HSE06 ΔSCF on r2SCAN+rVV10 geometries gives an N atom (bonded to 2 C and Hf) of intact adsorbed HfCp(NMe2)3 on clean β-Si₃N₄(0001) surface (adsorbate coverage of 0.67 per nm²) (remark: its lab check passed, but had no case like this; the surface is metastable, as it has a lower form; partly dissociated, with a bond stretched by over 18%; at best metastable, as a reacted form is lower) an EB(N 1s) (adsorbate-free surface E_vac = 0, calibrated to one experimental line) of 403.25 eV and a N 1s binding energy shift relative to the substrate peak of 0.59 eV.